Calculated properties

Formula & Symmetry & Case & Functional & Remark & Electron effective mass m* [m_0] \\
\hline
monoclinic NbTa$_3$O$_{10}$ & Cm, #8 & - & DFT (PBEsol) & doubtful & 0.42 \\
rhombohedral Pd$_2$TiZrSi$_2$ & R3m, #160 & +0.8% biaxial strain in the (11-20) plane & DFT (r2SCAN) & doubtful & 0.99 \\
monoclinic C$_{18}$H$_{12}$N$_2$Te$_2$ & C2, #5 & - & PBEsol+D3 & - & 1.12 \\
TaCaNO2 & Imma & - & DFT (r2SCAN) & - & 0.34 \\
BeNa2GeO4 & I-4 & - & DFT (r2SCAN) & - & 0.44 \\
monoclinic ScKS$_2$ & C2, #5 & on the lattice of KAlS2 & mBEEF & doubtful & 2.22 \\
rhombohedral Al$_4$InAs$_4$Sb & R3m, #160 & - & hybrid DFT (HSE06) & - & 0.11 \\
P3Cl14Br & I4/m & - & DFT (r2SCAN) & - & 0.83 \\
pentaerythritol (C$_5$H$_{12}$O$_4$) & - & at 4 GPa & r2SCAN+D3(BJ) & - & 0.80 \\
trigonal RhSeBr & P3m1, #156 & - & DFT (LDA) & - & 0.52 \\
rhombohedral AlYCO & R$\bar{3}$m, #166 & -2.4% uniaxial strain along [11-20], other dimensions held & DFT (PBEsol) & - & 0.36 \\
rhombohedral Au$_3$Rb$_2$CsSb$_2$ & R$\bar{3}$m, #166 & - & WC & - & 0.27 \\